[DFT (PBE)] monoclinic ordered W0.5Mo0.5O3 [P21/m], uniaxially strained by -1.5% along [001]: V/N = 14.3 Å^3/atom